{"compound": "wurtzite gallium nitride", "space_group": "P6₃mc, hexagonal", "system": "Li_Ga–O_N center, energetically preferred configuration in each charge state", "method": "HSEsol", "remark": "not checked against measurements", "lowest eigenvalue of the elastic dipole tensor in charge state -1, with the Fermi level at the VBM (positive for lattice expansion) [eV]": -0.5, "intermediate principal value of the elastic dipole tensor (positive = expansive) for charge state -1, Fermi level at the VBM [eV]": 0.3, "largest eigenvalue of the defect force-dipole tensor at charge -1, with the Fermi level at the valence band edge (positive when the defect expands the lattice) [eV]": 1.3}
{"compound": "2H-aluminum nitride", "system": "B_Al–O_N center, energetically preferred configuration in each charge state", "method": "DFT-HSE06", "remark": "not checked against measurements", "P_min (q = 0), lowest principal value of the elastic dipole tensor Pij (P > 0 for expansion) [eV]": -13.4, "middle principal value of the elastic dipole tensor Pij at q = 0 (positive = expands the crystal) [eV]": -11.1, "maximum eigenvalue of the elastic dipole tensor Pij for q = 0 (positive = expansive) [eV]": 2.3}
{"compound": "α-aluminum", "system": "Zn_Al–v_Al center, ground-state configuration along the migration path", "method": "DFT-r2SCAN", "remark": "a rival form or path lies close; the same calculation in PBEsol missed its lab check", "lowest eigenvalue of the elastic dipole tensor (positive for lattice expansion) [eV]": -3.6, "intermediate principal elastic dipole component (sign convention: positive = expansive) [eV]": -3.1, "largest principal value of the elastic dipole tensor (positive for lattice expansion) [eV]": -3.1}
{"compound": "C", "space_group": "Fd-3m", "system": "Cd on C's site, in its lowest form at each charge", "method": "DFT-r2SCAN", "P_min (q = 0), lowest principal value of the elastic dipole tensor Pij (P > 0 for expansion) [eV]": 38.8, "middle principal value of the elastic dipole tensor Pij at q = 0 (positive = expands the crystal) [eV]": 39.0, "maximum eigenvalue of the elastic dipole tensor Pij for q = 0 (positive = expansive) [eV]": 52.0}
{"compound": "c-boron nitride", "system": "In_B–v_B center, ground-state configuration along the migration path", "method": "DFT-PBEsol", "remark": "a rival form or path lies close; not checked against measurements", "lowest eigenvalue of the elastic dipole tensor in charge state -3, with the Fermi level at the VBM (positive for lattice expansion) [eV]": 27.3, "intermediate principal value of the elastic dipole tensor (positive = expansive) for charge state -3, Fermi level at the VBM [eV]": 49.8, "largest eigenvalue of the defect force-dipole tensor at charge -3, with the Fermi level at the valence band edge (positive when the defect expands the lattice) [eV]": 55.9}
{"compound": "fcc Ir", "space_group": "Fm-3m", "system": "Cu on Ir's site next to a vacancy of Ir, in the lowest form on its migration path", "method": "RPBE", "remark": "a rival form or path lies close; the same calculation in PBEsol missed its lab check", "lowest eigenvalue of the elastic dipole tensor (positive for lattice expansion) [eV]": -14.5, "intermediate principal elastic dipole component (sign convention: positive = expansive) [eV]": -13.5, "largest principal value of the elastic dipole tensor (positive for lattice expansion) [eV]": -13.4}
{"compound": "IGZO", "space_group": "P2/m, monoclinic", "system": "W_In–v_In center, cation-ordered cell, minimum-energy defect configuration for every charge state", "method": "DFT-HSE06", "remark": "the supercell may bias an open shell's anisotropy; not checked against measurements", "lowest eigenvalue of the elastic dipole tensor in charge state +1, with the Fermi level at the VBM (positive for lattice expansion) [eV]": -6.4, "intermediate principal value of the elastic dipole tensor (positive = expansive) for charge state +1, Fermi level at the VBM [eV]": -3.4, "largest eigenvalue of the defect force-dipole tensor at charge +1, with the Fermi level at the valence band edge (positive when the defect expands the lattice) [eV]": 10.9}
{"compound": "zinc-blende GaP", "space_group": "F-43m", "system": "O on P's site next to interstitial H, in its lowest form at each charge", "method": "DD-r2SCAN", "remark": "not checked against measurements", "lowest eigenvalue of the elastic dipole tensor in charge state +2, with the Fermi level at the VBM (positive for lattice expansion) [eV]": 0.5, "intermediate principal value of the elastic dipole tensor (positive = expansive) for charge state +2, Fermi level at the VBM [eV]": 6.9, "largest eigenvalue of the defect force-dipole tensor at charge +2, with the Fermi level at the valence band edge (positive when the defect expands the lattice) [eV]": 8.2}
{"compound": "4H-silicon carbide", "space_group": "P6₃mc, hexagonal", "system": "Cr_Si defect, energetically preferred configuration in each charge state", "method": "DFT-HSE06", "remark": "not checked against measurements", "lowest eigenvalue of the elastic dipole tensor in charge state -1, with the Fermi level at the VBM (positive for lattice expansion) [eV]": 4.9, "intermediate principal value of the elastic dipole tensor (positive = expansive) for charge state -1, Fermi level at the VBM [eV]": 7.0, "largest eigenvalue of the defect force-dipole tensor at charge -1, with the Fermi level at the valence band edge (positive when the defect expands the lattice) [eV]": 10.3}
{"compound": "disilicon dinitride oxide", "space_group": "Cmc2₁, orthorhombic", "system": "v_N–v_Si center, energetically preferred configuration in each charge state", "method": "DFT-r2SCAN", "remark": "the supercell may bias an open shell's anisotropy; not checked against measurements", "lowest eigenvalue of the elastic dipole tensor in charge state +1, with the Fermi level at the VBM (positive for lattice expansion) [eV]": -42.9, "intermediate principal value of the elastic dipole tensor (positive = expansive) for charge state +1, Fermi level at the VBM [eV]": -6.0, "largest eigenvalue of the defect force-dipole tensor at charge +1, with the Fermi level at the valence band edge (positive when the defect expands the lattice) [eV]": 3.6}
{"compound": "o-hafnium oxide", "space_group": "Pca2₁, orthorhombic", "system": "C_O–Hᵢ center, energetically preferred configuration in each charge state", "method": "DFT-HSE06", "remark": "not checked against measurements", "lowest eigenvalue of the elastic dipole tensor in charge state -3, with the Fermi level at the VBM (positive for lattice expansion) [eV]": 7.7, "intermediate principal value of the elastic dipole tensor (positive = expansive) for charge state -3, Fermi level at the VBM [eV]": 18.0, "largest eigenvalue of the defect force-dipole tensor at charge -3, with the Fermi level at the valence band edge (positive when the defect expands the lattice) [eV]": 25.7}
{"compound": "zincite (zinc oxide)", "system": "v_Zn–Hᵢ center, energetically preferred configuration in each charge state", "method": "HSEsol", "remark": "not checked against measurements", "P_min (q = 0), lowest principal value of the elastic dipole tensor Pij (P > 0 for expansion) [eV]": -0.3, "middle principal value of the elastic dipole tensor Pij at q = 0 (positive = expands the crystal) [eV]": 1.0, "maximum eigenvalue of the elastic dipole tensor Pij for q = 0 (positive = expansive) [eV]": 1.7}
{"compound": "β-silicon nitride", "system": "Cᵢ defect, ground-state configuration along the migration path", "method": "DFT-r2SCAN", "remark": "not checked against measurements", "lowest eigenvalue of the elastic dipole tensor in charge state -2, with the Fermi level at the VBM (positive for lattice expansion) [eV]": -4.5, "intermediate principal value of the elastic dipole tensor (positive = expansive) for charge state -2, Fermi level at the VBM [eV]": 23.2, "largest eigenvalue of the defect force-dipole tensor at charge -2, with the Fermi level at the valence band edge (positive when the defect expands the lattice) [eV]": 26.2}
{"compound": "ordered Hf₀.₅Zr₀.₅O₂", "space_group": "Pc, monoclinic", "system": "Gaᵢ defect, chemically ordered alloy, most stable configuration on the diffusion path", "method": "DFT-PBEsol", "remark": "a rival form or path lies close; not checked against measurements", "lowest eigenvalue of the elastic dipole tensor in charge state +1, with the Fermi level at the VBM (positive for lattice expansion) [eV]": 14.4, "intermediate principal value of the elastic dipole tensor (positive = expansive) for charge state +1, Fermi level at the VBM [eV]": 16.5, "largest eigenvalue of the defect force-dipole tensor at charge +1, with the Fermi level at the valence band edge (positive when the defect expands the lattice) [eV]": 19.5}
{"compound": "cassiterite (tin dioxide)", "system": "As_Sn defect, energetically preferred configuration in each charge state", "method": "DFT-HSE06", "remark": "not checked against measurements", "lowest eigenvalue of the elastic dipole tensor in charge state +1, with the Fermi level at the VBM (positive for lattice expansion) [eV]": -17.7, "intermediate principal value of the elastic dipole tensor (positive = expansive) for charge state +1, Fermi level at the VBM [eV]": -16.2, "largest eigenvalue of the defect force-dipole tensor at charge +1, with the Fermi level at the valence band edge (positive when the defect expands the lattice) [eV]": -9.2}
{"compound": "hexagonal La2O3", "space_group": "P-3m1", "system": "C on La's site, in its lowest form at each charge", "method": "DFT-r2SCAN", "remark": "the same atoms are lower as another defect; the supercell may bias an open shell's anisotropy; not checked against measurements", "lowest eigenvalue of the elastic dipole tensor in charge state -3, with the Fermi level at the VBM (positive for lattice expansion) [eV]": 11.8, "intermediate principal value of the elastic dipole tensor (positive = expansive) for charge state -3, Fermi level at the VBM [eV]": 18.9, "largest eigenvalue of the defect force-dipole tensor at charge -3, with the Fermi level at the valence band edge (positive when the defect expands the lattice) [eV]": 23.5}